- gas-phase dissociative ionization e⁻ + AlCl(NMe2) → AlCl + NMe2⁺ (rearranged) + 2 e⁻: B2GP-PLYP-D3(BJ)//ωB97X-D3(BJ) (remark: not checked against measurements) E_th (thermochemical, 0 K) 7.69 eV
- gas-phase dissociative electron attachment e⁻ + ScCl3(OMe2) → ScCl2(OMe2)⁻ (as loosely held pieces) + Cl: ωB97M-V//ωB97X-D3(BJ) (remark: not checked against measurements) E_th (thermochemical, 0 K) 4.84 eV
- gas-phase dissociative ionization e⁻ + SeCl(OSiMe3) → SeCl⁺ + OSiMe3 + 2 e⁻: CCSD(T)//ωB97X-D3(BJ) (remark: not checked against measurements) E_th (thermochemical, 0 K) 12.27 eV
- gas-phase dissociative ionization e⁻ + Ge(OH)(iPr-amd) → Ge(OH) + iPr-amd⁺ (rearranged) + 2 e⁻, iPr-amd: N,N'-diisopropylacetamidinato: PBE0-D3(BJ)//ωB97X-D3(BJ) (remark: not checked against measurements) E_th (thermochemical, 0 K) 9.26 eV